Simulation summary

| Compound | System | Theory | Remark | Initial-state chemical shift of the O 1s binding energy from its mean in the defect-free film [eV] | Initial-state ΔBE(O 1s) vs. the same atom without the defect [eV] |
|---|---|---|---|---|---|
| melt-quenched amorphous InGaZnO$_4$ (quench rate 270 K/ps) | O atom (bonded to 1 Ga and 3 Zn; 2.95 Å from the defect) at an O vacancy holding one H (charge +1; as H on metal; the missing O was bonded to 1 In, 1 Ga and 2 Zn; nearest metals Zn at 1.6 Å, In at 2.2 Å, Zn at 2.6 Å, Ga at 3.1 Å and In at 3.4 Å) | r2SCAN | not checked against measurements; a learned potential made the glass; includes a lasting rearrangement of the glass; without the cell's charged background, about 0.2 eV higher per unit of positive charge; with the core hole its sign may differ | 0.27 | 0.04 |